DFT results

[RPBE//rev-vdW-DF2] dissociation of adsorbed CH3OH into adsorbed CH2OH and H on Rh(211): activation barrier from the adsorbed reactant = 0.68 eV, energy of the transition state relative to the gas-phase reactant = 0.48 eV
[ωB97M-V//r2SCAN+rVV10] amorphous Al2O3 with 7.2 OH/nm², bis(cyclopentadienyl)dihydridomolybdenum adsorbed on a full inhibitor layer of (dimethylamino)trimethylsilane (bound by SiMe3(NMe2) + H* → SiC3H9* + C2H7N; 2.7 per nm²), 1.11 nm² cell (remark: not checked against measurements; one patch of a glass that a learned potential made; the slab has a lower form): molecular adsorption energy (negative if bound) = -0.77 eV
[PBEsol] V:HfO2, monoclinic P21/c, with V on 12.5% and compensating vacancies on 3.12% of the cation sites, stress-free, one quasi-random Hf27V4O64 cell (remark: not checked against measurements): shortest edge of the pseudocubic cell = 5.061 Å, middle edge of the pseudocubic cell = 5.118 Å, longest edge of the pseudocubic cell = 5.306 Å
[RPBE//rev-vdW-DF2] reaction Ti(N(CH3)2)4* → Ti(CH3NCH2)(N(CH3)2)3* + H* on Al-terminated Al3Ti(110) (remark: the barrier may be too low, as DFT didn't follow the whole path): energy of the transition state relative to the gas-phase reactant = 2.02 eV